Computed values

| Crystal | Space group | Functional | Result |
|---|---|---|---|
| monoclinic Ru₃Ba₂O₁₀ | C2/m, monoclinic | r2SCAN | hole effective mass along the c axis 1.1 m_e; hole effective mass along the b axis 4.4 m_e |
| K3Fe(CN)6 | P21/c | r2SCAN | a-axis hole mass mh,a 42 m_e |
| monoclinic CoNa₂H₂F₈ | C2/m, monoclinic | r²SCAN+U | hole effective mass mh* at 17° from [001] 7.5 m_e; m* of holes at 17° from the normal to (100) 16 m_e; hole effective mass along the b axis 16 m_e |
| LaAg3F12 | R-3c | r2SCAN | valence-band hole effective mass within the ab plane 28 m_e; hole effective mass along the c axis 6.5 m_e |
| orthorhombic Tl₃Rb₅O | Cmcm, orthorhombic | r2SCAN | hole effective mass along the c axis 0.34 m_e; hole effective mass along the b axis 2.4 m_e; a-axis hole mass mh,a 7.8 m_e |
| BaMnO2Br | Cmcm | r²SCAN+U | hole effective mass along the c axis 2.1 m_e; a-axis hole mass mh,a 10 m_e |
| SrTaON2 | C2/m | r2SCAN | hole effective mass at 2° from the a axis 1.3 m_e; hole effective mass along the b axis 3.5 m_e; hole effective mass at 2° from the c* axis 16 m_e |
| C16H12O2S | P-1 | r²SCAN+rVV10 | a-axis hole mass mh,a 3.1 m_e |
| monoclinic YLi₄SbO₆ | C2, monoclinic | r2SCAN | effective mass of holes at an angle of 4° to [101] 1.9 m_e; effective mass of holes at an angle of 6° to [101̄] 8.7 m_e; hole effective mass along the b axis 12 m_e |
| trigonal Tl₃ScAs₂O₈ | P3̄m1, trigonal | r2SCAN | valence-band hole effective mass within the ab plane 1.5 m_e; hole effective mass along the c axis 20 m_e |
| tetragonal MgCa₃S₄ | P4/mmm, tetragonal | r2SCAN | valence-band hole effective mass within the ab plane 0.89 m_e; hole effective mass along the c axis 1.2 m_e |
| orthorhombic WTiO₄ | Cmmm, orthorhombic | r²SCAN+U | hole effective mass along the b axis 0.78 m_e; a-axis hole mass mh,a 1.3 m_e; hole effective mass along the c axis 2.4 m_e |
| rhombohedral InTlNa₂Cl₆ | R3, rhombohedral | r²SCAN+rVV10 | valence-band hole effective mass within the ab plane 4.9 m_e; hole effective mass along the c axis 3.5 m_e |
| Ag2H2P2O7 | Fddd | r2SCAN | hole effective mass along the c axis 4.5 m_e; a-axis hole mass mh,a 5.2 m_e; hole effective mass along the b axis 16 m_e |
| beta-HfB₂O₅ | - | r2SCAN | hole effective mass at 16° from the c* axis 2.9 m_e; hole effective mass at 16° from the a axis 5.9 m_e; hole effective mass along the b axis 7.3 m_e |
| monoclinic PdMnRbCl₆ | Cm, monoclinic | r²SCAN+U+rVV10 | hole effective mass along the b axis 0.30 m_e; hole effective mass at 2° from the c* axis 14 m_e; hole effective mass at 2° from the a axis 32 m_e |